First-principles data

| formula | space group | functional | remark | result |
|---|---|---|---|---|
| Sr2Rh2Zn | #71 | r²SCAN | - | volume-normalized absorption cross section of a small nanosphere in water (400–700 nm) 19 μm²/μm³; volume-normalized absorption cross section of a small nanosphere in water (700–1350 nm) 7.0 μm²/μm³ |
| Mn2CrGa | #123 | r²SCAN | - | cell volume per atom 14 Å^3/atom |
| Ti2PtC | R-3m | r²SCAN | - | shortest Ti–C bond length 2.10 Å; shortest Ti–Pt bond length 2.77 Å |
| YPt5Si | P4/mmm | r²SCAN | - | elastic stiffness C11 290 GPa; elastic stiffness C12 188 GPa; elastic stiffness C13 138 GPa; elastic stiffness C33 319 GPa; elastic stiffness C44 64.4 GPa; elastic stiffness C66 129 GPa |
| Zr4NbZn5 | #123 | r²SCAN | - | electric field gradient (EFG) Vzz at niobium nuclei 0.46 ×10²¹ V/m²; asymmetry parameter of the electric field gradient at Nb 0.00; unsigned quadrupole coupling constant (QCC) of Nb 3.58 MHz; highest Nb NQR frequency 0.596 MHz |
| Ba2YFeO5 | #14 | r2SCAN+U | - | electron effective mass at 14° from the normal to the ab plane 42 m₀ |
| CeZnGa | #194 | r²SCAN | - | electric field gradient (EFG) Vzz at zinc nuclei 8.33 ×10²¹ V/m²; asymmetry parameter of the electric field gradient at Zn 0.03; unsigned quadrupole coupling constant (QCC) of Zn 24.6 MHz; highest Zn NQR frequency 7.37 MHz; electric field gradient (EFG) Vzz at gallium nuclei 2.57 ×10²¹ V/m²; asymmetry parameter of the electric field gradient at Ga 0.05 |
| Sc5Ni2 | #15 | r²SCAN | - | CIE 1976 lightness 77; CIELAB a* (+ red, − green) 1; b* value 3; C*ab 3 |
| SrCaCu2O4 | #38 | r²SCAN | - | ΔHf -1.9 eV atom⁻¹ |
| NiAlON | #129 | r²SCAN | - | shortest Al–N bond length 1.84 Å; shortest Ni–N bond length 1.90 Å; shortest Al–O bond length 1.96 Å |
| ScMgZn2 | #225 | r²SCAN | metallic, and in good metals electrons carry most of the heat | electronic thermal conductivity LσT at 300 K (Wiedemann–Franz) 75 W/mK; ratio of bulk modulus to shear modulus 1.48; compressional wave velocity 5.41 km s⁻¹; transverse acoustic velocity 3.23 km s⁻¹; mean sound velocity vm 3.57 km s⁻¹; Debye temp. 410 K; glass limit of κ_lat 0.98 W/mK |
| ScHf3Ir4 | #47 | r²SCAN | - | 3d-projected local density of states at the Fermi level per eV per scandium atom 0.55; 5d-projected local density of states at the Fermi level per eV per hafnium atom 0.70; 5d-projected local density of states at the Fermi level per eV per iridium atom 0.44 |